Computed values

Formula & Symmetry & Case & Method & Remark & Result \\
\hline
Ge interstitial in a-In$_{2}$O$_{3}$ & - & midgap Fermi level & r²SCAN & not checked against measurements; a learned potential made the glass; the cell was lower at charge +3, which isn't counted & thermodynamically stable charge state 4 e \\
Ni interstitial in a-MgSiO$_{3}$ & - & midgap Fermi level & PBEsol on r2SCAN geometries & not checked against measurements; a learned potential made the glass & thermodynamically stable charge state 1 e \\
cubic InP & F$\bar{4}$3m & undissociated screw dislocation with interstitial Li at its core,, Burgers vector 1/2⟨110⟩, line along ⟨110⟩, core structure: glide set, reconstructed with a double period, one defect per 16.7 Å of line & HSE06 on r2SCAN geometries & not checked against measurements & thermodynamically stable defect charge state at the core, midgap Fermi level 1 e; thermodynamically stable defect charge state in bulk, midgap Fermi level 1 e; Fermi level above the bulk VBM at which the defect at the core changes between charge states +1 and -1 1.05 eV \\
an extra Ge atom in amorphous SiOₓ with x = 1.5 & - & Fermi level at mid-gap & DD-PBE0 on r2SCAN geometries & not checked against measurements; the glass is a bond-switching model; no lower charge was tried & thermodynamically stable charge state 0.00 e \\
Co interstitial in a-Al$_{2}$SiO$_{5}$ & - & midgap Fermi level & DD-PBE0 on r2SCAN geometries & not checked against measurements; a learned potential made the glass & thermodynamically stable charge state 2 e \\
additional W atom in organosilicate glass (SiCOH) with a 25% fraction of CH$_{2}$ bridging groups & - & midgap Fermi level & r2SCAN+rVV10 on r2SCAN geometries & not checked against measurements; the glass is a bond-switching model; no lower charge was tried & thermodynamically stable charge state 0.00 e \\
GaN & P63mc & interstitial O at the threading mixed (a+c) dislocation, Burgers vector 1/3⟨11-23⟩, line along [0001], glide plane (1-100), lowest core structure found, one defect per 10.4 Å of line & HSE06 on r2SCAN geometries & not checked against measurements & thermodynamically stable defect charge state at the core, midgap Fermi level 1 e; thermodynamically stable defect charge state in bulk, midgap Fermi level 0.00 e; Fermi level above the bulk VBM at which the defect at the core changes between charge states +1 and -1 2.17 eV; Fermi level above the bulk VBM at which the defect at the core changes between charge states -1 and -2 2.19 eV; bulk defect level (+2/0) above E$_{v}$ 1.50 eV; bulk defect level (0/-2) above E$_{v}$ 2.81 eV \\
SiC & F-43m & S on C's site at the Si core of the 30° Shockley partial, Burgers vector 1/6⟨112⟩, line along ⟨110⟩, glide plane (111), core structure: glide set, with its core atoms paired along the line, one defect per 12.3 Å of line & HSE06 on r2SCAN geometries & not checked against measurements & thermodynamically stable defect charge state at the core, midgap Fermi level 2 e; thermodynamically stable defect charge state in bulk, midgap Fermi level 2 e; Fermi level above the bulk VBM at which the defect at the core changes between charge states +2 and +1 2.12 eV \\
Ni interstitial in a-LaAlO$_{3}$ & - & midgap Fermi level & DD-PBE0 on r2SCAN geometries & not checked against measurements; a learned potential made the glass & thermodynamically stable charge state 2 e \\
cubic GaAs & F$\bar{4}$3m & V_Ga at the Ga core of the vacancy-type Frank partial, Burgers vector b = 1/3⟨111⟩, dislocation line ∥ ⟨110⟩, stacking fault plane (111), most stable core found, defect spacing along the line 16.0 Å & HSE06 on r2SCAN geometries & not checked against measurements & thermodynamically stable defect charge state at the core, midgap Fermi level -1 e; thermodynamically stable defect charge state in bulk, midgap Fermi level -2 e; bulk defect level (+3/+1) above E$_{v}$ 0.19 eV; bulk defect level (+1/-2) above E$_{v}$ 0.51 eV; bulk defect level (-2/-3) above E$_{v}$ 0.71 eV \\
Sn interstitial in a-HfO$_{2}$ & - & midgap Fermi level & PBEsol on r2SCAN geometries & not checked against measurements; a learned potential made the glass & thermodynamically stable charge state 2 e \\
cubic Ge & Fd$\bar{3}$m & substitutional Cr on the Ge site at a perfect screw dislocation, Burgers vector 1/2⟨110⟩, line along ⟨110⟩, core structure: glide set, reconstructed with a double period, one defect per 16.1 Å of line & HSE06 on r2SCAN geometries & not checked against measurements; an electronic state is unsure & stable q (core site, E$_{F}$ 48% of the way from VBM to CBM) -1 e; most stable charge state in the bulk with the Fermi level 48% of the way up the gap -1 e; bulk defect level (0/-1) above E$_{v}$ 0.36 eV; bulk defect level (-1/-2) above E$_{v}$ 0.74 eV \\
amorphous SiBCN with 8% H and one added Sn atom & - & midgap Fermi level & DD-PBE0 on r2SCAN geometries & not checked against measurements; the glass is a bond-switching model; no lower charge was tried; the guest binds to a flaw of the glass in some cells & thermodynamically stable charge state 0.00 e \\
an extra Mg atom in amorphous Ga2O3 & - & Fermi level at mid-gap & r²SCAN & not checked against measurements; a learned potential made the glass & thermodynamically stable charge state 2 e \\
cubic GaP & F$\bar{4}$3m & substitutional Si on the Ga site at a perfect screw dislocation, Burgers vector 1/2⟨110⟩, line along ⟨110⟩, core structure: glide set, reconstructed with a double period, one defect per 15.4 Å of line & HSE06 on r2SCAN geometries & not checked against measurements & thermodynamically stable defect charge state at the core, midgap Fermi level 1 e; thermodynamically stable defect charge state in bulk, midgap Fermi level 1 e; Fermi level above the bulk VBM at which the defect at the core changes between charge states +1 and 0 1.18 eV; Fermi level above the bulk VBM at which the defect at the core changes between charge states 0 and -1 1.30 eV \\
an extra W atom in amorphous Al3O3N & - & Fermi level at mid-gap & r2SCAN+rVV10 on r2SCAN geometries & not checked against measurements; a learned potential made the glass; a higher charge may be more stable & thermodynamically stable charge state 3 e \\
an extra La atom in amorphous Ta3N5 & - & Fermi level at mid-gap & r²SCAN & not checked against measurements; a learned potential made the glass & thermodynamically stable charge state 3 e \\
Mo interstitial in a-Na$_{2}$Si$_{2}$O$_{5}$ & - & midgap Fermi level & HSE06 on r2SCAN geometries & not checked against measurements; a learned potential made the glass; a higher charge may be more stable & thermodynamically stable charge state 2 e \\
an extra Ir atom in amorphous ZrO2 & - & Fermi level at mid-gap & PBEsol on r2SCAN geometries & not checked against measurements; a learned potential made the glass & thermodynamically stable charge state 1 e \\
single Y interstitial in amorphous SiO$_{2}$ containing one OH group for every six Si atoms & - & midgap Fermi level & PBEsol on r2SCAN geometries & not checked against measurements; the glass is a bond-switching model & thermodynamically stable charge state 1 e \\
isolated Ir atom dissolved in low-density a-SiO$_{2}$ & - & midgap Fermi level & r2SCAN+rVV10 on r2SCAN geometries & not checked against measurements; the glass is a bond-switching model & thermodynamically stable charge state 0.00 e \\
cubic GaSb & F$\bar{4}$3m & germanium on the antimony sublattice at the Ga-core 90° Shockley partial dislocation, Burgers vector 1/6⟨112⟩, line along ⟨110⟩, glide plane (111), core structure: glide set, with the double-period reconstruction, one defect per 17.3 Å of line & HSE06 on r2SCAN geometries & not checked against measurements; an electronic state is unsure & thermodynamically stable defect charge state at the core, midgap Fermi level -1 e; thermodynamically stable defect charge state in bulk, midgap Fermi level -1 e \\
Ga interstitial in a-Y$_{2}$O$_{3}$ & - & midgap Fermi level & PBEsol on r2SCAN geometries & not checked against measurements; a learned potential made the glass & thermodynamically stable charge state 3 e \\
Co interstitial in a-Al$_{3}$O$_{3}$N & - & midgap Fermi level & r²SCAN & not checked against measurements; a learned potential made the glass & thermodynamically stable charge state 1 e \\